Simulation summary

When the gas-phase protolysis Rh(acac)(cod) + HCl → Rh(cod)Cl + Hacac (Hacac: acetylacetone (enol), acac: acetylacetonate, cod: 1,5-cyclooctadiene) is calculated with ωB97M-V//ωB97X-D3(BJ), the ratio of the Eckart tunneling-corrected to the uncorrected rate constant for the highest TS at 100 °C is 1, the ratio of the Eckart tunneling-corrected to the uncorrected rate constant for the highest TS at 200 °C is 1, the ratio of the Eckart tunneling-corrected to the uncorrected rate constant for the highest TS at 300 °C is 1 and the ratio of the Eckart tunneling-corrected to the uncorrected rate constant for the highest TS at 400 °C is 1.

When the gas-phase protolysis WH2Cp2 + HCOOH → WH(HCOO)Cp2 + H2 is calculated with ωB97M-V//ωB97X-D3(BJ), the ratio of the Eckart tunneling-corrected to the uncorrected rate constant for the highest TS at 100 °C is 1.2, the ratio of the Eckart tunneling-corrected to the uncorrected rate constant for the highest TS at 200 °C is 1.1, the ratio of the Eckart tunneling-corrected to the uncorrected rate constant for the highest TS at 300 °C is 1.1 and the ratio of the Eckart tunneling-corrected to the uncorrected rate constant for the highest TS at 400 °C is 1.1.

When the gas-phase reaction H2O + Si(OH)3(Si(OH)3) → SiH(OH)3 + Si(OH)4 (second reactant: a molecular model of an oxygen vacancy, which is an Si-Si bond; surface modeled: silica) is calculated with ωB97M-V//ωB97X-D3(BJ), the ratio of the Eckart tunneling-corrected to the uncorrected rate constant for the highest TS at 100 °C is 1.1, the ratio of the Eckart tunneling-corrected to the uncorrected rate constant for the highest TS at 200 °C is 1, the ratio of the Eckart tunneling-corrected to the uncorrected rate constant for the highest TS at 300 °C is 1 and the ratio of the Eckart tunneling-corrected to the uncorrected rate constant for the highest TS at 400 °C is 1.

When the exchange reaction GeH4(g) + Zn(C2H5)2(g) → GeH3CH2CH3(g) + ZnH(C2H5)(g) is calculated with ωB97M-V//ωB97X-D3(BJ), the ratio of the Eckart tunneling-corrected to the uncorrected rate constant for the highest TS at 100 °C is 1.1, the ratio of the Eckart tunneling-corrected to the uncorrected rate constant for the highest TS at 200 °C is 1.1, the ratio of the Eckart tunneling-corrected to the uncorrected rate constant for the highest TS at 300 °C is 1 and the ratio of the Eckart tunneling-corrected to the uncorrected rate constant for the highest TS at 400 °C is 1.

We ran ωB97M-V//ωB97X-D3(BJ) on the gas-phase reaction Si(CH3)3(N(CH3)2) + Si(OH)(NH2)3 → Si(CH3)3(OSi(NH2)3) + HN(CH3)2 (second reactant: a molecular model of a silanol on nitride; surface modeled: silicon nitride) and found that its ratio of the Eckart tunneling-corrected to the uncorrected rate constant for the highest TS at 100 °C is 1, its ratio of the Eckart tunneling-corrected to the uncorrected rate constant for the highest TS at 200 °C is 1, its ratio of the Eckart tunneling-corrected to the uncorrected rate constant for the highest TS at 300 °C is 1 and its ratio of the Eckart tunneling-corrected to the uncorrected rate constant for the highest TS at 400 °C is 1.

We ran ωB97M-V//ωB97X-D3(BJ) on the gas-phase oxidative addition of HCl to Pt(CH3)2(CO) to form PtH(CH3)2Cl(CO) and found that its ratio of the Eckart tunneling-corrected to the uncorrected rate constant for the highest TS at 100 °C is 1.1, its ratio of the Eckart tunneling-corrected to the uncorrected rate constant for the highest TS at 200 °C is 1.1, its ratio of the Eckart tunneling-corrected to the uncorrected rate constant for the highest TS at 300 °C is 1 and its ratio of the Eckart tunneling-corrected to the uncorrected rate constant for the highest TS at 400 °C is 1.

When the gas-phase reaction MoOCl4 + Si(NH2)(OSiH3)3 → Mo(OSi(OSiH3)3)(NH2)Cl4 (second reactant: a molecular model of an amino group on oxide; surface modeled: silicon oxynitride) is calculated with ωB97M-V//ωB97X-D3(BJ) (ωB97X-V for some structures), the ratio of the Eckart tunneling-corrected to the uncorrected rate constant for the highest TS at 100 °C is 1, the ratio of the Eckart tunneling-corrected to the uncorrected rate constant for the highest TS at 200 °C is 1, the ratio of the Eckart tunneling-corrected to the uncorrected rate constant for the highest TS at 300 °C is 1 and the ratio of the Eckart tunneling-corrected to the uncorrected rate constant for the highest TS at 400 °C is 1.

When the gas-phase reaction Si(CH3)3(OCH3) + SiH(OSiH3)3 → SiH(CH3)3 + Si(OCH3)(OSiH3)3 (second reactant: a molecular model of a hydride; surface modeled: silica) is calculated with ωB97M-V//ωB97X-D3(BJ), the ratio of the Eckart tunneling-corrected to the uncorrected rate constant for the highest TS at 100 °C is 1, the ratio of the Eckart tunneling-corrected to the uncorrected rate constant for the highest TS at 200 °C is 1, the ratio of the Eckart tunneling-corrected to the uncorrected rate constant for the highest TS at 300 °C is 1 and the ratio of the Eckart tunneling-corrected to the uncorrected rate constant for the highest TS at 400 °C is 1.